I41/amd BaCu2O2(001) on C2/c CaAl4O7(100) by r2SCAN+rVV10 with HSE06 band edges → barrier height for holes going from the film to the substrate 2.10 eV, barrier height for electrons going from the substrate to the film -1.19 eV
Os(0001) on top of pseudobrookite-type Ta3N5(110) by r2SCAN+rVV10 (remark: this method failed its lab check) → interface separation energy 2.19 J/m², Wad (capped at 2γ_metal) 2.19 J/m², contact angle 114 degrees
Pd(001) on top of rock salt-type MgO(110) by r2SCAN+rVV10 → interfacial separation 2.15 Å
tetragonal AgGaTe2(101)/tetragonal BaTe2(100) junction by r2SCAN+rVV10 with HSE06 band edges → barrier height for holes going from the film to the substrate -0.28 eV, barrier height for electrons going from the substrate to the film -0.30 eV
MgGa2 on ZnO(000-1) by r2SCAN meta-GGA → interface energy -2.53 J/m²
O in place of As at the interface of Al(001) on GaAs(001), ending in As, 1.56×10¹⁴ per cm² by HSE06 hybrid DFT (remark: a nearly equal site gives another shift; an idealized interface; the same calculation in r2SCAN failed its lab check on Si and Ge) → n-type Schottky barrier height 0.40 eV, ΦBp 0.95 eV
TiAl(101) on top of Zr-terminated orthorhombic perovskite-type SrZrO3(101) by r2SCAN+rVV10 → interfacial separation 1.55 Å
AlGaN (Al content 18.75%)–InAlN (In content 18.75%) heterointerface on a (0001) GaN substrate by HSE06 with spin–orbit coupling → barrier height for electrons going from the first layer to the second layer 0.085 eV, calculated band gap Eg of the first layer 3.572 eV, calculated band gap Eg of the second layer 3.668 eV
Fe(110) on top of Si3N4(0001) (α-silicon nitride type) by r2SCAN+rVV10 (remark: this method failed its lab check) → interface separation energy 2.64 J/m², Wad (capped at 2γ_metal) 2.64 J/m², contact angle 94 degrees
tetragonal AgAlS2(103)/tetragonal CuInS2(103) junction by r2SCAN+rVV10 (remark: not checked against measurements) → barrier height for holes going from the film to the substrate -1.05 eV, barrier height for electrons going from the substrate to the film 1.12 eV
cubic CdSe(110)/tetragonal AgGaTe2(110) junction by HSE06 hybrid DFT (remark: not checked against measurements) → barrier height for holes going from the film to the substrate -0.96 eV, barrier height for electrons going from the substrate to the film -0.64 eV
VIr contact on Cd2SeTe(001) by r2SCAN meta-GGA → interface energy 1.37 J/m²